Calculated properties

## Ga2AlP2As (space group Cm), (010) surface, 7.8 Å film
r²SCAN results
electron affinity χ: 4.17 eV

## Pt$_{4}$SSe$_{7}$ (space group Pm), freestanding sheet, 1 layer thick
GGA-PBEsol results
calculated electronic band gap: 1.42 eV

## Ag$_{2}$GaAlSe$_{4}$ (space group I$\bar{4}$)
GGA-PBEsol results
calculated largest E$_{g}$ near the Fermi energy: 0.619 eV
calculated electronic gap between occupied and empty levels: 0.619 eV

## GaNbC2 (space group P63mc), (10-10) surface, 11.9 Å film
GGA-PBEsol results
remark: doubtful: it includes the strain energy of another functional's geometry
γ$_{surf}$: 1.82 J/m^2

## LiNbO3-type ZnSnO3 (space group R3c), Cu substituting for Zn, 1 in 8
GGA-PBEsol results
net spin magnetisation per cell: 1.001 Bohr magnetons
largest on-site spin moment: 0.610 Bohr magnetons

## Hf$_{2}$CoNiPt$_{2}$Si$_{4}$ (space group Cm)
r²SCAN results
near-Fermi-level density of states (DOS, window half-width ≈ 0.4 eV): 0.530 states/eV per atom

## Hg$_{4}$TeS$_{3}$ (space group P$\bar{4}$3m), neutral V$_{\mathrm{Hg}}$ defect, relative to the pure elements, supercell of 32 atoms
PET-MAD-S 1.6 (machine-learned potential) results
formation enthalpy: 1.45 eV

## Li$_{4}$GeSiS$_{6}$ (space group Cm), (010) face, thickness t = 5.9 Å
GGA-PBEsol results
IP: 5.75 eV

## Al4AsSb3 (space group Cm), (010) surface, 10.7 Å film
LDA results
calculated min. direct gap: 0.861 eV

## HfPtSi$_{2}$ (space group Pmc2$_{1}$)
PET-MAD-S 1.6 (machine-learned potential) results
volume per atom: 16.3 Å^3/atom

## Y$_{2}$C$_{2}$IBr, freestanding sheet
vdW-DF2 results
remark: doubtful
work function: 4.66 eV

## RuCoAl$_{2}$ (space group Fm$\bar{3}$m), Mo$_{\mathrm{Ru}}$ defect, 1 in every 8 substituted
GGA-PBEsol results
near-Fermi-level density of states (DOS, window half-width ≈ 0.4 eV): 0.531 states/eV per atom
DOS spin polarization near E$_{F}$: -8.56 %
net spin magnetisation per cell: 2.601 Bohr magnetons
largest on-site spin moment: 1.017 Bohr magnetons

## BiS$_{2}$ (space group C2/m)
GGA-PBEsol results
a: 15.75 angstrom
b lattice parameter: 3.991 angstrom
c: 11.20 angstrom
density ρ: 6.539 g/cm^3
average nearest-neighbor distance ⟨d$_{NN}$⟩: 2.458 angstrom
β (conventional cell): 128.0 °

## ZrTiInN (space group P$\bar{6}$m2), (11$\bar{2}$0) face, thickness t = 6.4 Å
r²SCAN results
calculated electronic band gap: 0.00 eV

## Ti3CN2 (space group P21/m)
PW91 results
near-Fermi-level density of states (DOS, window half-width ≈ 0.4 eV): 0.368 states/eV per atom

## BaSrAlNbO$_{6}$ (space group I4/mmm)
r²SCAN results
remark: doubtful
conduction-band effective mass: 0.44 m0